Calculated properties

We ran r2SCAN+rVV10 on Sr2OI2 (Ibam) and found that its square root of the a-axis mean-square displacement of I at 298 K is 0.163 Å, its r.m.s. amplitude of vibration of iodine parallel to the b axis at 298 K is 0.142 Å and its square root of the c-axis mean-square displacement (MSD) of I at 298 K is 0.135 Å. We ran r²SCAN on La3O3S (R-3) and found that its square root of the c-axis mean-square displacement (MSD) of La at 298 K is 0.072 Å, its rms vibrational amplitude of lanthanum in a direction perpendicular to c at 298 K is 0.072 Å, its square root of the c-axis mean-square displacement (MSD) of O at 298 K is 0.088 Å, its rms vibrational amplitude of oxygen in a direction perpendicular to c at 298 K is 0.089 Å, its square root of the c-axis mean-square displacement (MSD) of S at 298 K is 0.079 Å and its rms vibrational amplitude of sulfur in a direction perpendicular to c at 298 K is 0.088 Å. When Ba₂AgPtO₆ (I4/m) is calculated with r²SCAN, the square root of the c-axis mean-square displacement (MSD) of Ag at 298 K is 0.090 Å, the rms vibrational amplitude of silver in a direction perpendicular to c at 298 K is 0.079 Å, the square root of the c-axis mean-square displacement (MSD) of Ba at 298 K is 0.102 Å, the rms vibrational amplitude of barium in a direction perpendicular to c at 298 K is 0.097 Å, the square root of the c-axis mean-square displacement (MSD) of Pt at 298 K is 0.067 Å and the rms vibrational amplitude of platinum in a direction perpendicular to c at 298 K is 0.071 Å. We ran r²SCAN on MnGa₂Se₄ (I4̄2m) and found that its square root of the c-axis mean-square displacement (MSD) of Mn at 298 K is 0.108 Å, its rms vibrational amplitude of manganese in a direction perpendicular to c at 298 K is 0.123 Å, its square root of the c-axis mean-square displacement (MSD) of Ga at 298 K is 0.113 Å, its rms vibrational amplitude of gallium in a direction perpendicular to c at 298 K is 0.102 Å, its square root of the c-axis mean-square displacement (MSD) of Se at 298 K is 0.107 Å and its rms vibrational amplitude of selenium in a direction perpendicular to c at 298 K is 0.106 Å. We ran r²SCAN on LiGaCl₃ (Pnma) and found that its square root of the a-axis mean-square displacement of Li at 298 K is 0.206 Å, its r.m.s. amplitude of vibration of lithium parallel to the b axis at 298 K is 0.229 Å, its square root of the c-axis mean-square displacement (MSD) of Li at 298 K is 0.218 Å, its square root of the a-axis mean-square displacement of Ga at 298 K is 0.126 Å, its r.m.s. amplitude of vibration of gallium parallel to the b axis at 298 K is 0.138 Å and its square root of the c-axis mean-square displacement (MSD) of Ga at 298 K is 0.131 Å. We ran r²SCAN on Cu₄ZnFeGe₂S₈ (Amm2) and found that its square root of the a-axis mean-square displacement of S at 298 K is 0.091 Å, its r.m.s. amplitude of vibration of sulfur parallel to the b axis at 298 K is 0.092 Å and its square root of the c-axis mean-square displacement (MSD) of S at 298 K is 0.090 Å. When La₂ScCrS₆ (P2₁/c) is calculated with r²SCAN, the square root of the a-axis mean-square displacement of Cr at 298 K is 0.079 Å, the r.m.s. amplitude of vibration of chromium parallel to the b axis at 298 K is 0.077 Å, the square root of the c-axis mean-square displacement (MSD) of Cr at 298 K is 0.075 Å, the square root of the a-axis mean-square displacement of S at 298 K is 0.095 Å, the r.m.s. amplitude of vibration of sulfur parallel to the b axis at 298 K is 0.090 Å and the square root of the c-axis mean-square displacement (MSD) of S at 298 K is 0.091 Å. We ran r2SCAN+rVV10 on Ba₂SrBi₂ (P3̄m1) and found that its square root of the c-axis mean-square displacement (MSD) of Ba at 298 K is 0.144 Å, its rms vibrational amplitude of barium in a direction perpendicular to c at 298 K is 0.132 Å, its square root of the c-axis mean-square displacement (MSD) of Sr at 298 K is 0.154 Å, its rms vibrational amplitude of strontium in a direction perpendicular to c at 298 K is 0.154 Å, its square root of the c-axis mean-square displacement (MSD) of Bi at 298 K is 0.126 Å and its rms vibrational amplitude of bismuth in a direction perpendicular to c at 298 K is 0.127 Å.